Relaxed structures from a DFT study of one impact of a neutral 25 eV Kr atom on bare Si(100), with buckled dimers (p(2×2)); incident along the normal, on a line that passes 1.79 Å from Si at the top and 0.84 Å from Si 1.4 Å below the top

They can include metastable forms, forms that only their symmetry keeps from distorting, and reference structures, such as a clean host or a free molecule. Many lattices were held, and may come from another functional. Learned potentials proposed many of the starting structures, and made any amorphous part.

A slab after an impact (32 H and 144 Si atoms), relaxed in r2SCAN with the first 64 atoms held:
176
Lattice="10.8715 10.8715 0 -10.8715 10.8715 0 0 0 25.9" pbc="T T F"
H -1.903 3.509 2
H 3.515 3.532 2.007
H -0.791 4.62 2
H 4.622 4.638 2.007
H -4.622 6.233 2.007
H 0.791 6.251 2
H -3.515 7.339 2.007
H 1.903 7.362 2
H -7.338 8.945 2
H 3.533 8.945 2
H -1.92 8.968 2.007
H 8.951 8.968 2.007
H -6.227 10.056 2
H -0.814 10.074 2.007
H 4.644 10.056 2
H 10.057 10.074 2.007
H -10.057 11.669 2.007
H -4.644 11.687 2
H 0.814 11.669 2.007
H 6.227 11.687 2
H -8.951 12.775 2.007
H -3.533 12.798 2
H 1.92 12.775 2.007
H 7.338 12.798 2
H -1.903 14.381 2
H 3.515 14.404 2.007
H -0.791 15.492 2
H 4.621 15.51 2.007
H -4.622 17.105 2.007
H 0.791 17.123 2
H -3.515 18.211 2.007
H 1.903 18.234 2
Si 0 0 2.928
Si -2.718 2.718 2.928
Si 2.718 2.718 2.928
Si -5.436 5.436 2.928
Si 0 5.436 2.928
Si 5.436 5.436 2.928
Si -8.154 8.154 2.928
Si -2.718 8.154 2.928
Si 2.718 8.154 2.928
Si 8.154 8.154 2.928
Si -5.436 10.872 2.928
Si 0 10.872 2.928
Si 5.436 10.872 2.928
Si -2.718 13.589 2.928
Si 2.718 13.589 2.928
Si 0 16.307 2.928
Si -1.359 1.359 4.287
Si -4.077 4.077 4.287
Si 1.359 4.077 4.287
Si -6.795 6.795 4.287
Si -1.359 6.795 4.287
Si 4.077 6.795 4.287
Si -9.513 9.513 4.287
Si -4.077 9.513 4.287
Si 1.359 9.513 4.287
Si 6.795 9.513 4.287
Si -6.795 12.231 4.287
Si -1.359 12.231 4.287
Si 4.077 12.231 4.287
Si -4.077 14.948 4.287
Si 1.359 14.948 4.287
Si -1.359 17.666 4.287
Si -0.005 2.719 5.641
Si -2.712 5.424 5.6
Si 2.713 5.446 5.642
Si -0.033 8.179 5.646
Si 5.428 8.167 5.649
Si -8.148 10.879 5.622
Si 2.71 10.887 5.625
Si 8.145 10.871 5.644
Si 5.461 13.583 5.639
Si -2.72 16.319 5.613
Si 0.011 19.026 5.629
Si -5.433 8.148 5.66
Si -2.725 10.864 5.675
Si -5.423 13.547 5.663
Si -0.002 13.59 5.655
Si 2.722 16.298 5.654
Si -1.389 4.082 6.968
Si -4.044 6.744 6.964
Si 1.34 6.839 6.971
Si -6.812 9.53 6.996
Si 4.06 9.556 6.987
Si -9.502 12.222 6.969
Si 1.369 12.222 7.012
Si 6.815 12.246 7.024
Si -6.778 14.943 6.965
Si 4.107 14.931 6.992
Si -1.38 14.972 6.975
Si -4.061 17.663 6.97
Si 1.358 17.677 6.998
Si -1.36 20.37 6.966
Si -1.422 9.478 7.068
Si -4.117 12.147 7.092
Si 2.704 2.751 8.299
Si -5.369 5.389 8.34
Si -0.075 5.502 8.272
Si 2.706 8.193 8.329
Si -2.761 13.629 8.32
Si -5.404 16.292 8.312
Si -0.036 16.348 8.341
Si -2.696 19.005 8.323
Si 0.018 21.712 8.299
Si -2.651 2.702 8.39
Si -2.825 8.097 8.444
Si -8.126 8.152 8.352
Si 0.027 10.818 8.358
Si 5.404 10.917 8.355
Si 2.759 13.583 8.361
Si -5.509 10.767 8.532
Si 1.336 4.2 9.531
Si -1.197 12.413 9.526
Si 4.142 6.849 9.583
Si -6.439 7.041 9.619
Si 6.838 9.559 9.585
Si 1.538 15.152 9.588
Si -1.163 1.402 9.702
Si -6.911 12.26 9.745
Si 1.302 20.345 9.698
Si -1.412 6.756 9.763
Si -4.657 8.862 9.846
Si 1.367 9.489 9.799
Si 4.079 12.252 9.822
Si 6.824 14.881 9.769
Si -4.085 14.96 9.756
Si -1.392 17.668 9.78
Si 2.696 5.554 10.843
Si 5.492 8.204 10.933
Si 8.241 10.891 10.886
Si 0.147 13.778 10.873
Si 2.957 16.522 10.91
Si 0.151 2.888 11.041
Si -0.025 8.098 11.129
Si -8.337 10.914 11.051
Si -5.578 13.684 11.07
Si -2.714 5.348 11.178
Si 2.737 10.838 11.194
Si 5.495 13.559 11.227
Si -2.766 16.32 11.185
Si -0.006 19 11.152
Si -2.327 11.502 11.32
Si -6.738 9.425 11.808
Si -3.954 8.843 12.17
Si 3.797 4.13 12.291
Si -4.341 6.588 12.322
Si -1.65 9.408 12.27
Si 9.425 9.534 12.389
Si 6.899 12.046 12.433
Si 1.222 12.249 12.363
Si -4.3 12.274 12.425
Si -1.195 14.987 12.367
Si 4.068 15.066 12.422
Si 1.475 17.617 12.395
Si -1.202 4.12 12.518
Si 1.301 6.619 12.46
Si 6.517 6.667 12.488
Si 4.24 9.501 12.465
Si 1.754 3.051 12.878
Si -1.882 1.994 13.132
Si 3.355 7.435 13.117
Si 7.339 8.729 13.144
Si 1.968 14.321 13.113
Si -9.152 11.585 13.167
Si -2.286 13.088 13.242
Si -7.522 7.821 13.311
Si -0.801 11.341 13.273
Si -5.251 10.374 13.407
Si -5.979 5.999 13.718
Si 4.77 5.73 13.813
Si 10.348 11.151 13.845
Si 0.481 15.94 13.783
Si 5.919 10.413 13.885
Si 0.507 4.891 13.961
Si -7.445 10.02 14.187
